Compound; Symmetry; System; Method; Remark; Binding energy to the dislocation in charge state +3 (positive = attractive) [eV]
SiC; P6₃mc, No. 186; Cl_C at the Si-core 90° Shockley partial in the basal plane, 4H polytype, Burgers vector 1/3⟨1-100⟩, line along ⟨11-20⟩, glide plane (0001), core structure: glide set, with the double-period reconstruction, one defect per 12.3 Å of line; dielectric-dependent r2SCAN hybrid on r2SCAN geometries; the same calculation in r2SCAN missed its lab check in Si; 1.54